Simulation summary

Task: estimate the MACE-MPA-0 (machine-learned potential) result for NaLiTiTeO6 (R3).
Answer: atomic volume 12.7 Å^3/atom